Computed values

monoclinic HfO2 [No. 14], Si replacing Hf, net spin 1 μB at charge +1 and 0 μB at charge 0; HISS (remark: the host also self-traps holes; such barriers missed their lab check, and real ones can be far lower); classical capture barrier from the configuration-coordinate curves (hole capture at charge 0): 0.01 eV; Marcus capture barrier (hole capture at charge 0): 0.03 eV